Calculated properties

IrBiSb (P21/c)
functional: r²SCAN+D3(BJ)-ATM
formation energy: -0.28 eV per atom

Mo$_{4}$CrTaC$_{4}$ (P2/m, #10)
functional: HSE06
remark: doubtful
formation energy: -0.11 eV per atom

Hg$_{2}$Ca$_{3}$AsP$_{3}$ (Cm, #8)
functional: r²SCAN
formation energy: -0.81 eV per atom

Ni$_{6}$Pt$_{2}$Fe (C2/m, #12)
functional: HSE06
remark: doubtful: it includes the strain energy of another functional's geometry
formation energy: -0.20 eV per atom

CoTa$_{4}$Si (P4/mcc, #124)
functional: r²SCAN
formation energy: -0.41 eV per atom

Sr$_{2}$NH (Fd-3m, #227)
functional: PET-OMAD-S (machine-learned potential)
formation energy: -0.71 eV per atom

AuSrP (P-6m2, #187)
functional: PBEsol+D3
remark: doubtful: it includes the strain energy of another functional's geometry
formation energy: -0.94 eV per atom

Y$_{4}$CS$_{3}$ (I4/mmm, #139)
functional: r²SCAN
formation energy: -1.93 eV per atom

V2CuPtPd12 (I4/mmm)
functional: HSE06
formation energy: -0.23 eV per atom

GaIn$_{3}$Se$_{4}$ (Cm, #8), two-dimensional crystal, 1 layer
functional: r²SCAN+D3(BJ)
formation energy: -0.60 eV per atom

Sn$_{2}$Sc$_{6}$S (P-3m1, #164)
functional: AM05
remark: doubtful: it includes the strain energy of another functional's geometry
formation energy: -0.78 eV per atom

RuNb$_{2}$Si$_{2}$ (P4/mbm, #127)
functional: r²SCAN
formation energy: -0.66 eV per atom

Ti4NbGe3 (I4/mcm)
functional: PET-OMAD-S (machine-learned potential)
formation energy: -0.70 eV per atom

GaBiSe$_{3}$ (P2$_{1}$/m, #11)
functional: SOGGA
remark: doubtful: it includes the strain energy of another functional's geometry
formation energy: -0.36 eV per atom

Sn$_{5}$Si$_{3}$C$_{4}$Ge$_{4}$ (Cm, #8)
functional: mBEEF
remark: doubtful: it includes the strain energy of another functional's geometry
formation energy: 0.40 eV per atom

Bi$_{2}$La$_{2}$O$_{4}$TeSe (Pm, #6)
functional: r²SCAN
formation energy: -2.17 eV per atom